First-principles data

DFT (r2SCAN) gives an O atom (bonded to 4 In; 3.40 Å from the defect) at interstitial H (charge +1; as a hydroxyl; nearest metals Ga at 2.4 Å, In at 2.7 Å, Ga at 3.0 Å, Ga at 3.0 Å and In at 3.1 Å) in amorphous In-Ga mixed oxide with a molar In-to-Ga ratio of 1:1 (remark: such values missed their lab check; a learned potential made the glass) a ¹⁷O C_Q of 2.39 MHz and a quadrupolar asymmetry of 0.66.
LAK on r2SCAN geometries gives an O atom (bonded to 1 Ga and 2 Zn at 1.75 to 1.94 Å) in amorphous In-Ga-Zn oxide (In:Ga:Zn = 1:1:2) (defect-free, quenched sample 6) (remark: such values missed their lab check; a learned potential made the glass) a ¹⁷O C_Q of 5.74 MHz.
r2SCAN with semicore states predicts that an O atom (bonded to 4 In at 2.10 to 2.31 Å) (the lower in coupling of 2 such) in amorphous In-Ga oxide (In:Ga = 3:1) (defect-free, quenched sample 4) (remark: such values missed their lab check; a learned potential made the glass) has a ¹⁷O C_Q of -2.17 MHz.
HSE06 on r2SCAN geometries predicts that an O atom (bonded to 2 In and 1 Ga at 1.81 to 2.18 Å) in amorphous In-Ga mixed oxide with a molar In-to-Ga ratio of 2:1 (quenched, defect-free, sample ID 1) (remark: such values missed their lab check; a learned potential made the glass) has a ¹⁷O C_Q of 5.15 MHz.
DFT (r2SCAN) gives an O atom (bonded to 4 In at 2.12 to 2.28 Å) in amorphous In-Zn mixed oxide with a molar In-to-Zn ratio of 1:1 (quenched, defect-free, sample ID 4) (remark: such values missed their lab check; a learned potential made the glass) a ¹⁷O C_Q of 1.41 MHz and a quadrupolar asymmetry of 0.51.
HSE06 on r2SCAN geometries predicts that an O atom (bonded to 1 Ga and 2 Zn; 2.49 Å from the defect) at an O vacancy holding one H (charge +1; as H on metal; the missing O was bonded to 2 Ga and 2 Zn; nearest metals Zn at 1.7 Å, Ga at 1.7 Å, Ga at 2.3 Å, Zn at 2.6 Å and Zn at 3.6 Å) in amorphous InGaZnO4 (remark: such values missed their lab check; a learned potential made the glass) has a ¹⁷O C_Q of 4.39 MHz.
HSE06 on r2SCAN geometries gives an O atom (bonded to 3 Ga; 3.57 Å from the defect) at interstitial H (charge -1; as a hydroxyl; nearest metals Ga at 2.6 Å, Ga at 2.6 Å, Ga at 2.7 Å, Ga at 2.8 Å and Ga at 2.8 Å) in amorphous In-Ga oxide (In:Ga = 1:5) (remark: such values missed their lab check; a learned potential made the glass; metals trap two of the electrons, and in HSE06 such forms are almost never as stable as charge +1; includes a lasting rearrangement of the glass) a ¹⁷O C_Q of 6.17 MHz.
LAK on r2SCAN geometries gives an O atom (bonded to 1 In, 2 Ga and 1 Zn at 1.86 to 2.26 Å) in a-InGaZnO (In:Ga:Zn = 1:3:2) (quenched, defect-free, sample ID 3) (remark: such values missed their lab check; a learned potential made the glass) a ¹⁷O C_Q of -2.52 MHz.
r2SCAN with semicore states predicts that an O atom (bonded to 4 In at 2.18 to 2.33 Å) (the higher in coupling of 2 such) in amorphous In2O3 (defect-free, quenched sample 1) (remark: such values missed their lab check; a learned potential made the glass) has a ¹⁷O C_Q of -1.21 MHz.
DFT (r2SCAN) predicts that an O atom (bonded to 2 Ga and 1 Zn; 2.74 Å from the defect) at an O vacancy (charge 0; the missing O was bonded to 1 Ga and 3 Zn; nearest metals Ga at 1.6 Å, Zn at 1.6 Å, Zn at 1.9 Å, Zn at 2.5 Å and Zn at 3.3 Å) in a-InGaZnO (In:Ga:Zn = 1:3:6) (remark: such values missed their lab check; a learned potential made the glass; the sign means little, as η is near 1) has a ¹⁷O C_Q of 4.61 MHz and a quadrupolar asymmetry of 0.96.
LAK on r2SCAN geometries predicts that an O atom (bonded to 2 In and 2 Zn; 3.23 Å from the defect) at interstitial H (charge -1; as H on metal; nearest metals Zn at 1.7 Å, Zn at 1.7 Å, In at 2.7 Å, In at 3.0 Å and Zn at 3.0 Å) in amorphous In-Zn oxide (In:Zn = 1:5) (remark: such values missed their lab check; a learned potential made the glass; usually not the lowest form at this charge) has a ¹⁷O C_Q of -2.12 MHz.
DFT (r2SCAN) gives an O atom (bonded to 4 In; 2.80 Å from the defect) at interstitial H (charge -1; as a hydroxyl; nearest metals Ga at 2.4 Å, In at 2.6 Å, In at 2.7 Å, In at 2.8 Å and In at 3.2 Å) in a-InGaZnO (In:Ga:Zn = 4:1:1) (remark: such values missed their lab check; a learned potential made the glass; metals trap two of the electrons, and in HSE06 such forms are almost never as stable as charge +1; includes a lasting rearrangement of the glass) a ¹⁷O C_Q of -2.68 MHz and a quadrupolar asymmetry of 0.43.
DFT (r2SCAN) gives an O atom (bonded to 2 Ga and 1 Zn; 3.38 Å from the defect) at an O vacancy (charge 0; the missing O was bonded to 3 Ga; nearest metals Ga at 1.6 Å, Ga at 1.7 Å, Ga at 2.4 Å, Ga at 2.8 Å and Zn at 3.1 Å) in amorphous Ga-Zn oxide (Ga:Zn = 2:1) (remark: such values missed their lab check; a learned potential made the glass; includes a lasting rearrangement of the glass) a ¹⁷O C_Q of 4.92 MHz and a quadrupolar asymmetry of 0.33.
HSE06 on r2SCAN geometries predicts that an O atom (bonded to 3 In; 3.94 Å from the defect) at an O vacancy holding one H (charge -1; as H on metal; the missing O was bonded to 1 In, 1 Ga and 1 Zn; nearest metals In at 2.2 Å, In at 2.6 Å, Ga at 3.3 Å, Zn at 3.6 Å and Ga at 3.8 Å) in a-InGaZnO (In:Ga:Zn = 2:1:1) (remark: such values missed their lab check; a learned potential made the glass; it may ionize in a larger cell; metals trap two of the electrons, and in HSE06 such forms are almost never as stable as charge +1; includes a lasting rearrangement of the glass) has a ¹⁷O C_Q of 2.93 MHz.
r2SCAN with semicore states gives an O atom (bonded to 4 In at 2.14 to 2.35 Å) in a-InGaZnO (In:Ga:Zn = 3:1:1) (quenched, defect-free, sample ID 3) (remark: such values missed their lab check; a learned potential made the glass; the sign means little, as η is near 1) a ¹⁷O C_Q of -2.79 MHz.
DFT (r2SCAN) predicts that an O atom (bonded to 3 Ga and 1 Zn at 1.95 to 2.21 Å) in amorphous Ga-Zn mixed oxide with a molar Ga-to-Zn ratio of 5:1 (quenched, defect-free, sample ID 1) (remark: such values missed their lab check; a learned potential made the glass) has a ¹⁷O C_Q of 3.26 MHz and a quadrupolar asymmetry of 0.47.